Q: What does r2SCAN+rVV10 give for a free-standing (100) film of 6 cation layers cut from polar orthorhombic (Pca21) Hf0.5Zr0.5O2 (polar axis c, Hf and Zr in alternate planes, 1×2 cell, bare, doped with 1 Si for Hf per 51 Å² cell, dopants in the middle layers) (remark: not checked against measurements; includes the doped film's leaving its phase)?
A: The Si incorporation energy with uptake of α-cristobalite SiO2 and release of monoclinic HfO₂ is 0.134 eV per Si.

Q: What does r2SCAN+rVV10 give for an m-HfO₂ (001) slab in vacuum (P21/c, 6 cation layers) (2×1 cell, bare, doped with 1 Si for Hf per 53 Å² cell, dopants in the second cation layer) (remark: not checked against measurements)?
A: The Si incorporation energy with uptake of α-cristobalite SiO2 and release of monoclinic HfO₂ is 1.232 eV per Si and the vacuum-level step change ΔΔE_vac (doped minus undoped, dopant side minus opposite side) is -0.23 eV.